First-principles data

With r2SCAN+U, we obtain for CuBe2CoO4 (P-3m1) a B_0 of 212 GPa. With r2SCAN, we obtain for NaPtAlO4 (Imma) a B_0 of 151 GPa. With r2SCAN, we obtain for MnBe3 (P6_3/mmc) a B_0 of 120 GPa. Calculations on LiFeInWO6 (P1) with r2SCAN+U yield a B_0 of 147 GPa.